Simulation summary

We ran RPBE on HfTi3C3N in P21/m and found that its adsorption energy of N by RPBE is -0.04 eV.
When a Ca4YNi8Si2(100) slab in I41/a, no. 88 is calculated with RPBE, the adsorption energy of N by RPBE is -1.18 eV.